Computed values

Task: estimate the PBEsol result for tetragonal Y6Au4AlGa (space group I4/mmm).
Answer: cell volume per atom 22.4 A^3/atom

Q: What does PBEsol give for Ti3WAl2C2 (space group P3m1)?
A: The cell volume per atom is 13.4 A^3/atom.

Q: What does PET-OMat-S (machine-learned potential) give for tetragonal Au6CuIn2 (space group P42/mnm)?
A: The cell volume per atom is 18.1 A^3/atom.

Q: What does PBEsol give for trigonal RbKCd2P2 (space group P-3m1)?
A: The cell volume per atom is 28.1 A^3/atom.

Q: What does MACE-MPA-0 (machine-learned potential) give for tetragonal VW8 (space group I4/mmm)?
A: The cell volume per atom is 15.8 A^3/atom.

Q: What does PET-OMAD-S (machine-learned potential) give for tetragonal Hf3Ru2Ga (space group P4/mmm)?
A: The cell volume per atom is 17.0 A^3/atom.

Task: estimate the r²SCAN result for tetragonal HgZn4Te5 (space group I-4m2).
Answer: cell volume per atom 29.9 A^3/atom

Task: estimate the PBEsol result for orthorhombic Ni3PdAu2Zn2 (space group Fmmm).
Answer: cell volume per atom 13.2 A^3/atom

Task: estimate the r2SCAN+rVV10 result for orthorhombic MoInO4 (space group Cmmm).
Answer: cell volume per atom 11.9 A^3/atom

Task: estimate the r²SCAN result for Sc4BiTe3 (space group Cmmm).
Answer: cell volume per atom 26.0 A^3/atom

Task: estimate the r²SCAN result for tetragonal Mg2WPd9 (space group P4/mmm).
Answer: cell volume per atom 15.1 A^3/atom

Q: What does r²SCAN give for tetragonal TiAgAl2 (space group P4mm)?
A: The cell volume per atom is 16.3 A^3/atom.